Calculated properties

## trigonal K3ScTa2O9 (P-3m1, #164)
MS2 results
density of states within about 0.4 eV of the Fermi level: 0.549 states/eV per atom

## tetragonal Mg2ZrFeRh4 (P4/mmm, #123)
DFT-LDA results
density of states within about 0.4 eV of the Fermi level: 0.420 states/eV per atom
spin polarisation near the Fermi level: -13.54 %
largest spin moment on one atom: 3.143 μB

## tetragonal Ta2Nb2Mn (I4/mmm, #139), W incorporated on the Ta sublattice, sublattice concentration 1/10
hybrid DFT (HSE06) results
density of states within about 0.4 eV of the Fermi level: 0.660 states/eV per atom

## tetragonal Ba4ZnAl (P4/mmm, #123), neutral Ar at an interstitial site, 24-atom host supercell
DFT (PBEsol) results
density of states within about 0.4 eV of the Fermi level: 0.902 states/eV per atom

## Mg2Ga9Al (P4/mmm)
DFT (r2SCAN) results
density of states within about 0.4 eV of the Fermi level: 0.354 states/eV per atom

## Nb5WC2N4 (Imm2), Ti substituting for Nb (site 1 of 3), 1 in 10
DFT (r2SCAN) results
density of states within about 0.4 eV of the Fermi level: 0.376 states/eV per atom

## ScIr3B2 (P6/mmm), Mg substituting for Sc, 25% Mg
r²SCAN-L results
remark: doubtful: the cells may differ in a second way, such as a distortion that only some of them made, so their differences needn't come from the stated change
density of states within about 0.4 eV of the Fermi level: 0.310 states/eV per atom

## cubic Rb2NbI6 (Fm-3m, #225)
r²SCAN+rVV10 results
density of states within about 0.4 eV of the Fermi level: 0.764 states/eV per atom

## tetragonal TiFe2Al (P4/mmm, #123), Cd incorporated on the Al sublattice, doped with 25% cadmium
AM05 results
density of states within about 0.4 eV of the Fermi level: 0.934 states/eV per atom
net spin moment of the cell: 4.142 μB
largest spin moment on one atom: 0.675 μB

## cubic PuIn3 (Pm-3m, #221), neutral vacant In site, 32-atom host supercell
DFT-LDA results
density of states within about 0.4 eV of the Fermi level: 1.728 states/eV per atom
net spin moment of the cell: 0.000 μB
largest spin moment on one atom: 5.182 μB

## WFe3Si2 (P4/mmm)
AM05 results
density of states within about 0.4 eV of the Fermi level: 0.618 states/eV per atom

## Cs2TaF2Br4 (C2/m)
r²SCAN+SOC results
density of states within about 0.4 eV of the Fermi level: 0.302 states/eV per atom

## Ag4AlGa (P321)
r²SCAN+rVV10 results
density of states within about 0.4 eV of the Fermi level: 0.273 states/eV per atom
energy of mixing from Ag2Al and Ag2Ga in the P-62m structure: 1.012 meV/atom

## tetragonal Pt9InSn2 (P4/mmm, #123)
rev-vdW-DF2 results
density of states within about 0.4 eV of the Fermi level: 0.444 states/eV per atom

## cubic Mo6IrCu (Pm-3, #200), neutral vacant Mo site, 32-atom host supercell
hybrid DFT (HSE06) results
density of states within about 0.4 eV of the Fermi level: 0.739 states/eV per atom

## trigonal HfPtAl (P31m, #157)
DFT (PBEsol) results
density of states within about 0.4 eV of the Fermi level: 0.392 states/eV per atom